Q: What does LDA give for an isolated sheet of Sb₂S₃ (ΔL/L0 = +2% along the in-plane direction orthogonal to a shortest lattice vector, other dimensions clamped)?
A: The electron affinity is 4.47 eV.

Task: estimate the PW91 result for an isolated sheet of Mg₂SnSe₆Te (remark: doubtful).
Answer: electron affinity 4.91 eV

Task: estimate the GGA-PBEsol result for an isolated sheet of Mo₂SeS₃.
Answer: electron affinity 4.21 eV

Q: What does GGA-PBEsol give for an isolated sheet of MoSeTe (remark: doubtful)?
A: The electron affinity is 4.14 eV.

Q: What does SCAN give for a sheet of SnBiSbSe4 (remark: doubtful)?
A: The electron affinity is 4.93 eV.

Task: estimate the LDA result for an isolated sheet of Hg₃AsSe₄I (biaxially strained in plane by +2%) (remark: doubtful).
Answer: electron affinity 3.77 eV

Q: What does LDA give for an isolated sheet of CrGeTe₃ (biaxially strained in plane by +1.2%)?
A: The electron affinity is 4.90 eV.

Q: What does LDA give for an isolated sheet of Tl₄O₃ (biaxially strained in plane by +2%)?
A: The electron affinity is 3.94 eV.

Task: estimate the GGA-PBEsol result for a sheet of TeI (-1.5% biaxial strain in its plane).
Answer: electron affinity 4.57 eV

Q: What does GGA-PBE give for a sheet of InB2N3 (+3% uniaxial strain in its plane, at right angles to a shortest lattice vector)?
A: The electron affinity is 2.14 eV.

Q: What does LAK give for a sheet of TiSn2Se6 (-1.5% uniaxial strain along a shortest lattice vector) (remark: doubtful: the result may owe much to the strain of another method's geometry)?
A: The electron affinity is 5.70 eV.

Q: What does GGA-PBE give for an isolated sheet of BiTeCl (-1.6% uniaxial strain along the shortest lattice vector) (remark: doubtful)?
A: The electron affinity is 3.87 eV.

Q: What does GGA-PBE give for an isolated sheet of WTe₂?
A: The electron affinity is 3.62 eV.

Q: What does GGA-PBE give for a sheet of Bi3SbS3Te3 (+1% biaxial strain in its plane) (remark: doubtful)?
A: The electron affinity is 5.00 eV.

Q: What does r²SCAN give for an isolated sheet of Sn₂SeTe (biaxially strained in plane by +2%)?
A: The electron affinity is 3.48 eV.

Q: What does HSEsol give for an isolated sheet of HfSnS₄?
A: The electron affinity is 6.22 eV.